Calculated properties

An atomically thin sheet of MoO6TeZn (same cell size and shape as CdTeMoO6) was studied in DFT (PBEsol) (remark: doubtful), where its mh* (harmonic average over directions) equals 3.332 m_e.

Within DFT (PBE), ordered Zr0.75Hf0.25O2 in Amm2, no. 38 (remark: doubtful) is found to have a mh* (harmonic average over directions) of 1.592 m_e.

Within DFT (PBEsol), Li2NbO6Sb in R-3, no. 148 is found to have a mh* (harmonic average over directions) of 2.176 m_e, a Voigt–Reuss–Hill shear modulus of 99.87 GPa, a VRH-averaged elastic modulus E of 244.6 GPa, a C11 of 271.3 GPa and a C12 of 54.40 GPa.

Sr2HfTiO6 in Amm2 (+3% shear strain between [001] and [100]) was studied in WC (remark: doubtful), where its mh* (harmonic average over directions) equals 1.345 m_e.

Within r²SCAN+rVV10, BiSbSe3 in Cm, no. 8 is found to have a mh* (harmonic average over directions) of 0.356 m_e.

Within DFT (PBEsol), TiSiC2 in P3m1 (on the lattice of ZrSiC2) is found to have a mh* (harmonic average over directions) of 0.687 m_e.

Within DFT (PBE), KSrCO3F in P-6m2 (+1.5% uniaxial strain along [0001], other dimensions held) (remark: doubtful) is found to have a mh* (harmonic average over directions) of 1.911 m_e.

h-BN in P63/mmc (+3% biaxial strain in the (0001) plane) was studied in rev-vdW-DF2 (remark: doubtful), where its mh* (harmonic average over directions) equals 0.985 m_e.

Within GLLB-SC, an atomically thin sheet of GaIn2Sb3Te9 is found to have a mh* (harmonic average over directions) of 0.287 m_e.

AlInS3 in Cm, no. 8 (uniaxial strain ε = -3% along [010]) was studied in DFT (LDA), where its mh* (harmonic average over directions) equals 0.557 m_e.

Within r²SCAN+rVV10, WMoTe4 in P-6m2 (at 4.5 GPa) (remark: doubtful) is found to have a mh* (harmonic average over directions) of 1.187 m_e.

Within DFT (r2SCAN), Na2HgI4 in I-4 (-1% biaxial strain in the (001) plane) is found to have a mh* (harmonic average over directions) of 1.030 m_e.

HfO4Si in C2, no. 5 (external pressure of 4 GPa) was studied in PW91 (remark: doubtful), where its mh* (harmonic average over directions) equals 3.047 m_e.

Within PBE+D3(BJ)-ATM, Al2GaInN4 in P-6m2, no. 187 is found to have a mh* (harmonic average over directions) of 0.607 m_e.

Within DFT (r2SCAN), F6K2Mn in Fm-3m, no. 225 (remark: doubtful) is found to have a mh* (harmonic average over directions) of 6.875 m_e.

HfO6Si2 in C222, no. 21 (-1.6% (100) biaxial strain) was studied in WC (remark: doubtful), where its mh* (harmonic average over directions) equals 1.918 m_e.

Within DFT (LDA), ordered GeS0.5Se0.5 in P21/m, no. 11 (uniaxial strain ε = -1.5% along [010]) is found to have a mh* (harmonic average over directions) of 0.378 m_e, a strain energy of 1.120 meV/atom and a uniaxial tensile stress (negative in compression) of -1.155 GPa.

double perovskite La2LiO6Ta was studied in DFT (PBE) (remark: doubtful), where its mh* (harmonic average over directions) equals 2.215 m_e.

ClO4PSn2 in Ama2, no. 40 (-0.8% (001) biaxial strain) was studied in DFT (PBEsol), where its mh* (harmonic average over directions) equals 0.637 m_e, its strain energy equals 0.815 meV/atom and its half-trace of the in-plane stress tensor (compression negative) equals -0.691 GPa.

GaN8ScY6 in P2/m, no. 10 (+2.4% (001) biaxial strain) was studied in DFT (r2SCAN), where its mh* (harmonic average over directions) equals 0.417 m_e.

O7Sc2Ti2 in C2/m, no. 12 (+1.5% (010) biaxial strain) was studied in GLLB-SC (remark: doubtful), where its mh* (harmonic average over directions) equals 1.931 m_e.

AlGaN3Sc in I4mm, no. 107 was studied in DFT (PBE), where its mh* (harmonic average over directions) equals 0.323 m_e, its Voigt–Reuss–Hill shear modulus equals 143.1 GPa, its VRH-averaged elastic modulus E equals 348.5 GPa, its C11 equals 418.1 GPa and its C12 equals 37.59 GPa.

AlGa2InO6 in R3, no. 146 (uniaxial strain ε = -0.75% along [1-100]) was studied in DFT (LDA) (remark: doubtful), where its mh* (harmonic average over directions) equals 1.657 m_e.

O8Si3Ti in P2/m, no. 10 was studied in PW91, where its mh* (harmonic average over directions) equals 1.639 m_e.

Within rSCAN, GaO4P in I-4, no. 82 (remark: doubtful) is found to have a mh* (harmonic average over directions) of 4.615 m_e.

AlGa2InO8Zn2 in Pm, no. 6 (uniaxial strain ε = -1% along [100]) was studied in DFT (PBEsol) (remark: doubtful), where its mh* (harmonic average over directions) equals 1.142 m_e.

Within DFT (LDA), O6Pb2SnTi in P4mm, no. 99 (uniaxial ε_[001] = -3.6%, ε⊥ = 0) is found to have a mh* (harmonic average over directions) of 0.552 m_e, a strain energy of 10.78 meV/atom and a uniaxial tensile stress (negative in compression) of -7.645 GPa.

Within r²SCAN+rVV10, B2GaN2P in Amm2, no. 38 (same cell size and shape as AlB2N2P) (remark: doubtful) is found to have a mh* (harmonic average over directions) of 0.701 m_e.

Within revPBE+D3(BJ), wurtzite AlN in P63mc (+1% uniaxial strain along [11-20]) is found to have a mh* (harmonic average over directions) of 0.632 m_e, a strain energy of 0.969 meV/atom and a uniaxial tensile stress (negative in compression) of 3.020 GPa.

Ge3O8Zn5 in Cm, no. 8 was studied in rev-vdW-DF2 (remark: doubtful), where its mh* (harmonic average over directions) equals 6.497 m_e.

Within DFT (LDA), YGaAlN3 in P3m1 (on the lattice of ScGaAlN3) is found to have a mh* (harmonic average over directions) of 0.872 m_e.

Within PBE+D3(BJ), Al3Ga5S2Se6 in P3m1, no. 156 is found to have a mh* (harmonic average over directions) of 0.366 m_e.